Calculated properties

* 2H-VSe2, nanosheet, 3 monolayers: DFT-LDA (remark: doubtful: the smearing may have much effect on the result) mean density of states in a window of roughly ±0.2 eV centred on E_F 0.685 states/eV per atom, spin polarization near the Fermi level -19.10 %, maximum atom-resolved spin moment 0.640 μB, MAE per atom (> 0 for easy axis) -0.123 meV/atom, MAE per unit area of the film (positive for easy axis) -1.796 mJ/m², local orbital moment on the most magnetic species -0.006 μB
* Ga4P3As (No. 17), point defect P_{As}⁰, 32-atom supercell, elemental reference states: HSE (remark: doubtful: it includes the strain energy of another functional's geometry) E_f -0.10 eV
* AgCu2 (I4/mmm): GGA-PBEsol mean density of states in a window of roughly ±0.4 eV centred on E_F 0.295 states/eV per atom
* Ga4CoIrSc2(010) (No. 38), d_slab = 8.1 Å: HISS calculated energy gap 0.00 eV
* monazite-type CaSO4 (P21/c), neutral O interstitial, 24-atom cell: DFT-LDA calculated largest gap near E_F 4.787 eV, calculated E_gap (HOMO-LUMO) 4.787 eV
* InSr2NaBr6 (No. 146), point defect Va_{Sr}⁰ (site 2 of 2), 30-atom simulation cell: r²SCAN calculated largest gap near E_F 1.983 eV, calculated E_gap (HOMO-LUMO) 0.716 eV
* MnWTa2 (No. 225): HISS mean density of states in a window of roughly ±0.2 eV centred on E_F 0.738 states/eV per atom, ⟨v_F⟩ 4.423 10⁵ m/s
* Cs2PdSeTe (Cm), Br substituting for Te, 1 in 7: GGA-PBEsol (remark: doubtful) calculated largest gap near E_F 0.513 eV